DFT results

r²SCAN (our DFT code, on a learned potential's structure) predicts that a Σ5(310) grain boundary in Mo with C in hole 1 has a specific resistance γR of 1.683 fΩ m².
DFT (r2SCAN) predicts that a Σ19(331) grain boundary in Ir with F in hole 1 has an excess volume ΔV/A of 1.09 angstrom and a specific resistance γR of 0.87 fΩ m².
HSE06+SOC predicts that P for Si in the film (site 13, with 6 Ti and 2 Si as neighbours) at a contact of amorphous Ti0.50Si0.50 on Si, sample 6 has a segregation energy with respect to a bulk site of -0.98 eV and a change in electron Schottky barrier height of -0.022 eV.
HSE06 (VASP, unrelaxed) predicts that B for Si in plane 4 (site 2, with 4 Si as neighbours) at a contact of amorphous Ti0.50Si0.50 on Si, sample 5 has a segregation energy with respect to a bulk site of -0.89 eV and a change in electron Schottky barrier height of 0.743 eV.